Computed values

* isolated neutral Ni–Sr diatomic system, lowest state found, E(AB) − E(A) − E(B): scalar-relativistic ωB97M-V (remark: not checked against measurements) interaction energy (1.2 Å apart) 39.65 eV, interaction energy (1.3 Å apart) 24.17 eV, interaction energy (1.4 Å apart) 14.50 eV, interaction energy (1.5 Å apart) 8.525 eV, interaction energy (1.6 Å apart) 4.886 eV, interaction energy (1.8 Å apart) 1.406 eV
* ScZn₂ in P6₃/mmc, #194, relaxed using the r2SCAN functional: r²SCAN product ρλ of resistivity and mean free path (constant mean free path, along a) 13.4 ×10⁻¹⁶ Ω m², product ρλ of resistivity and mean free path (constant mean free path, along c) 17.8 ×10⁻¹⁶ Ω m², product ρλ of resistivity and mean free path (constant mean free path, from the conductivity's mean over directions) 14.6 ×10⁻¹⁶ Ω m²
* reaction Mo(C6H6)* + O* → Mo(cyclo[CCHCHCHCHCH])* + OH* on Mo(110): optB88-vdW//rev-vdW-DF2 (remark: this method puts whole depositions too far uphill) reaction energy (each species adsorbed separately) 0.75 eV
* H₂ on Si-terminated CoSi₂(111): rev-vdW-DF2 zero-point energy change on adsorption 0.03 eV, net Bader charge on the adsorbate -0.01 e, work function change on adsorption (one adsorbate per 1.12 nm²) -0.01 eV, highest harmonic wavenumber of the adsorbate 4272 cm-1
* electron-impact ion-pair formation from gas-phase C₂F₅I giving C₂F₅⁺ and I⁻, parent molecule: pentafluoroiodoethane: CCSD(T)//ωB97X-D3(BJ) (remark: not checked against measurements) thermochemical threshold energy at 0 K 8.53 eV
* [GaF₅]2− in water, five-coordinate TBP, S = 0: B3LYP-D4/C-PCM with no outer waters highest harmonic wavenumber 516 cm-1
* HCl/r-TiO₂(110) (clean), coverage 0.87 per nm², reacted: split into Cl (on Ti) and H (on O), 1 Cl-H bond opened: RPBE-D3//r2SCAN+rVV10 (remark: not checked against measurements; depends on the slab's thickness) reactive adsorption energy from the gas (negative if exothermic) -1.27 eV
* methylated amorphous SiO2 (a model of SiOCH), with 2.8 Si-CH3 and 1.4 OH per nm², reaction MoOF4 → MoOF3* + F* (opening one of the surface's Si-O bonds), 1.45 nm² cell, gas at 10 Pa: transition-state theory on ωB97M-V//r2SCAN+rVV10 (remark: r2SCAN+rVV10 missed its lab check on sticking probabilities; a higher saddle may lie on the way; one patch of a glass that a learned potential made; the slab may have a lower form; with estimated vibrations) log10 of the rate constant of the reaction from the adsorbed state in s⁻¹ (250 °C) 2.3
* amorphous In-Ga-Zn oxide (In:Ga:Zn = 4:1:1), O atom (bonded to 3 In and 1 Ga; 2.94 Å from the defect) at an O vacancy (charge 0; the missing O was bonded to 3 In and 1 Zn; nearest metals In at 1.7 Å, In at 2.1 Å, Zn at 2.3 Å, In at 2.4 Å and Zn at 3.3 Å): LAK on r2SCAN geometries (remark: such values missed their lab check; a learned potential made the glass; it may ionize in a larger cell) quadrupole coupling C_Q of ¹⁷O -2.76 MHz
* substitutional rhodium on an nickel site in a-Ni₅₅W₄₅, averaged over sites: RPBE on r2SCAN geometries (remark: the same calculation in r2SCAN missed its lab check; a learned potential made the glass; some hops end in hardly any well; sites were chosen for an easy hop of the host's atom) activation energy of the vacancy hop relative to Ni's own (barrier difference less binding) -0.09 eV
* amorphous In-Ga oxide (In:Ga = 3:1), O atom (bonded to 3 In and 1 Ga; 2.68 Å from the defect) at interstitial H (charge +1; as a hydroxyl; nearest metals In at 2.4 Å, Ga at 2.7 Å, In at 2.7 Å, In at 2.8 Å and In at 2.9 Å): LAK on r2SCAN geometries (remark: such values missed their lab check; a learned potential made the glass) quadrupole coupling C_Q of ¹⁷O -2.23 MHz
* surface-hydroxylated α-Al₂O₃(0001) with bridge-bonded OH at an areal density of 15.3 nm⁻², band of the rock of SiH3 bonded to O (mixed with the bend of OH bonded to two Al; the higher in wavenumber of 2 such; one mode per cell) at the reacting site after the step O-H* + SiH3(NSi2H6) → O-SiH3* + disilazane, 1.4 nm² supercell: r2SCAN+rVV10 (remark: such values missed their lab check in r2SCAN+rVV10; the product may have lower forms) harmonic wavenumber 798 cm-1, harmonic wavenumber with D in place of H 642 cm-1
* slab model of the tetragonal Hf₀.₅Zr₀.₅O₂ (110) surface (P42/nmc, free-standing, 6 cation layers), indexed on a 3.6 × 3.6 × 5.2 Å cell, Hf and Zr in alternate planes, at +1.5% biaxial strain, bare, held to its symmetry: r2SCAN+rVV10 (remark: the same calculation in HSE06 missed its lab check; keeps its phase only while its symmetry is held; the k-mesh can miss a band edge) ionisation energy (from the bulk band edge, mean of both faces) 8.02 eV
* shorted KNbO₃-based FeCAP (P4mm phase, (001) orientation) with Pd(001) electrodes, 16 cation planes thick, ending in NbO2 below and KO above, fcc Pd strained to fit the film, abrupt single-domain model, polarized toward the top interface, reached by spontaneous reversal from the opposite polarity, at the interface that the polarization points away from: r2SCAN+rVV10 (remark: not checked against measurements) areal density of contacts from the film's O to the electrode's Pd 12.7 per nm², shortest length of contacts from the film's O to the electrode's Pd 2.19 Å, mean length of contacts from the film's O to the electrode's Pd 2.19 Å, areal density of contacts from the film's Nb to the electrode's Pd 25.4 per nm², shortest length of contacts from the film's Nb to the electrode's Pd 3.03 Å, mean length of contacts from the film's Nb to the electrode's Pd 3.03 Å
* bare Cu(110) following hydrogen adsorption, 22.3 × 10¹⁴ cm⁻² H added, removal of one surface atom as CuH(g), surface unit cell of 0.72 nm²: rev-vdW-DF2//r2SCAN+rVV10 (remark: not checked against measurements; an upper bound) removal energy (at the easiest site found, with any ligands taken from the surface) 3.06 eV
* bimolecular gas-phase exchange MoCl₅ + BH₃ → MoHCl₄ + BH₂Cl: r2SCAN-D4//ωB97X-D3(BJ) (remark: not checked against measurements) reaction enthalpy at 298 K -32.8 kJ/mol
* (111) surface of silicon with every outermost atom terminated by a single hydrogen atom, etch step (*Si)3Si• + CF4(g) → (*Si)3SiF + CF3(g) (the dangling bond taking F from CF4), 1.15 nm² supercell: transition-state theory on HSE06-D3(BJ)//r2SCAN+rVV10 with a ωB97M-V cluster correction (remark: r2SCAN+rVV10 missed its lab check on barriers; semilocal DFT tends to lower or remove radicals' barriers) log10 of the rate of crossing the barrier in s⁻¹ (from the gas at 1 Torr, per free site, 25 °C) -22.6, log10 of the rate of crossing the barrier in s⁻¹ (from the gas at 1 Torr, per free site, 250 °C) -11.4, log10 of the rate of crossing the barrier in s⁻¹ (from the gas at 1 Torr, per free site, 600 °C) -5.2, log10 of the rate constant of crossing the barrier in s⁻¹ (from the adsorbed state, 25 °C) -14.0
* TiN (100), bare, WF6 adsorbed on a full inhibitor layer of acetic acid (bound by AcOH → C2H3O2* + ½ H2; 5.6 per nm²), 1.78 nm² surface unit cell: transition-state theory on r2SCAN+rVV10 (remark: not checked against measurements; its electronic state is in doubt; the adsorbed precursor is ionized, so this holds only at about one per cell; with estimated vibrations) Arrhenius activation energy of molecular desorption (400 °C) 0.91 eV, log10 of the prefactor of molecular desorption in s⁻¹ (400 °C) 15.5, log10 of the rate constant of molecular desorption in s⁻¹ (250 °C) 6.7, log10 of the rate constant of molecular desorption in s⁻¹ (400 °C) 8.7, log10 of the rate constant of molecular desorption in s⁻¹ (550 °C) 9.9
* Y-doped polar orthorhombic Hf₀.₅Zr₀.₅O₂ (Pca2₁) with Y on 12.5% of cation sites and charge-compensating vacancies on 3.12% of O sites, (111)-oriented film, ε = 0% (biaxial), one Hf₁₄Zr₁₄Y₄O₆₂ special quasirandom structure, monodomain, x1 along the long cell axis, x3 along P referenced to fluorite: LDA (remark: not checked against measurements) elastic constant C11 350 GPa, elastic constant C22 395 GPa, elastic constant C33 397 GPa, elastic constant C23 142 GPa, elastic constant C13 130 GPa, elastic constant C12 157 GPa
* [MoO₃(H₂SiO₄)]2− in water, tetrahedral, singlet, ligand bound by 1 O, protonated at O ×2; ligand, in any protonation state: silicate: B3LYP-D4/C-PCM with 12 explicit outer waters mean bond length from Mo to the ligand's O 1.877 Å, mean bond length from Mo to oxo 1.741 Å, number of hydrogen bonds donated to the outer waters 2, number of hydrogen bonds accepted from the outer waters 7
* regular Zr–O bond near the interface between amorphous SiO₂ and amorphous ZrO₂ on top of it, 2.1 Å into the amorphous ZrO2 from interface 1, total charge 0, reaction: Zr-O + H2O → Zr-OH + H-O: HSE (remark: one path at one site in one model; the bonds that change differ from those named; an end point may not be fully relaxed; may include a change elsewhere in the stack; more than one step, with one saddle converged; the path dips below its end; not checked against measurements) reverse barrier 0.52 eV
* +2 charge state of a peroxide created by self-trapping of holes in a-In-Ga-O (In-to-Ga ratio of 1 to 5), in the few-Å vicinity of a VBM O atom, initially threefold coordinated (Ga 1.81 Å, Ga 1.98 Å, In 2.07 Å): HISS (remark: a learned potential made the glass; not checked against measurements, and a related check on crystals missed; one site in one model) transition level below conduction band (+2/0) 2.76 eV, transition level above valence band (+2/0) 1.45 eV
* gallium nitride, Li–H defect pair (Li(Ga)–Hᵢ), spin-polarized, total moment 2 μB at charge state +1 and 1 μB at charge state 0: DD-r2SCAN (remark: such values missed their lab check) effective phonon energy (charge +1, along the +1/0 configuration coordinate) 34 meV, relaxation energy (charge 0, from the geometry of charge +1) 0.72 eV, Huang Rhys factor (charge 0, from the geometry of charge +1) 17, effective phonon energy (charge 0, along the +1/0 configuration coordinate) 37 meV, emission width at 0 K (electron capture at charge +1) 0.41 eV
* Au₂HfAl in Fm-3m, #225, relaxed using the r2SCAN functional: r2SCAN with spin–orbit coupling + Boltzmann transport with a constant mean free path (remark: the same calculation in r2SCAN missed its lab check; the lattice has imaginary phonons at 295 K in one or more functionals) apparent carrier density from the size of the mean Hall coefficient at 295 K 1.66 ×10²² cm⁻³, Hall mobility at 295 K per nm of mean free path 2.75 cm²/(V s)